First-principles data

In experiments on SrTiO3 (Pm-3m), the formation enthalpy is -1672.4 kJ/mol (298 K). r²SCAN predicts that SrTiO<sub>3</sub> [R-3c] has an energy of formation of -3.45 eV per atom.
HSE predicts that a vacancy on the Se sublattice in La<sub>3</sub>YSe<sub>6</sub> [P2<sub>1</sub>/c] (at (0.26, 0.68, 0.08) on a 4e lattice site) has a transition level above valence band (+2/+1) of 1.81 eV, a transition level below conduction band (+2/+1) of 0.85 eV, a transition level above valence band (+1/0) of 2.22 eV, a transition level below conduction band (+1/0) of 0.44 eV, a transition level above valence band (0/-1) of 2.46 eV and a transition level below conduction band (0/-1) of 0.20 eV.